Simulation summary

SrHfO3 in R-3c
functional: r²SCAN
mean atomic volume: 13.7 Å³ per atom